Calculated properties

HSE predicts that the germanium-hydrogen pair (Ge_Al–H_i) in α-aluminum oxide (space group R-3c) (charge -1, spin 1/2, about C3 symmetry, nucleus: O with 4 Al at 1.84 to 1.99 Å, 5.09 Å from the atom with the most spin, mean of 3 alike) has a smallest-magnitude principal value of the ¹⁷O hyperfine tensor of -2.73 MHz, an intermediate-magnitude principal value of the ¹⁷O hyperfine tensor of -2.74 MHz, a largest-magnitude principal value of the ¹⁷O hyperfine tensor of -4.38 MHz and a core contribution to the ¹⁷O Fermi contact term of 0.33 MHz.

HSE gives C on O's site next to interstitial F in monoclinic HfO2 (space group P21/c) (charge 0, spin 1/2, on the O site with 3 Hf at a mean 2.08 Å, about C1 symmetry, nucleus: O with 4 Hf at 2.11 to 2.26 Å, 2.95 Å from the atom with the most spin) (remark: a lower, rearranged state exists) a smallest-magnitude principal value of the ¹⁷O hyperfine tensor of -8.81 MHz, an intermediate-magnitude principal value of the ¹⁷O hyperfine tensor of -8.84 MHz, a largest-magnitude principal value of the ¹⁷O hyperfine tensor of -16.7 MHz and a core contribution to the ¹⁷O Fermi contact term of 1.82 MHz.

HSE gives the boron-fluorine pair (B_Si–F_O) in alpha-quartz silica (space group P3_221) (charge -1, spin 1/2, about C1 symmetry, nucleus: O with 2 Si at 1.61 Å, 3.91 Å from the atom with the most spin) (remark: this charge is never the stable one) a smallest-magnitude principal value of the ¹⁷O hyperfine tensor of -4.03 MHz, an intermediate-magnitude principal value of the ¹⁷O hyperfine tensor of -4.06 MHz, a largest-magnitude principal value of the ¹⁷O hyperfine tensor of -6.02 MHz and a core contribution to the ¹⁷O Fermi contact term of 0.35 MHz.

HSE gives an oxygen interstitial (O_i) in IGZO (space group P2/m) (Ga and Zn ordered in rows, charge +1, spin 1/2, about Cs symmetry, nucleus: O with 1 Zn at 2.00 Å and 3 In at 2.15 to 2.18 Å, 3.8 Å from the atom with the most spin, mean of 2 alike) (remark: the state is in doubt) a smallest-magnitude principal value of the ¹⁷O hyperfine tensor of -0.36 MHz, an intermediate-magnitude principal value of the ¹⁷O hyperfine tensor of -0.45 MHz, a largest-magnitude principal value of the ¹⁷O hyperfine tensor of -14.3 MHz and a core contribution to the ¹⁷O Fermi contact term of 3.81 MHz.